DFT results

- CuGaTi2O6 in R3, Hg substituting for Ga, 1 in 4: SevenNet-0 (machine-learned potential) substitution energy 3.2 eV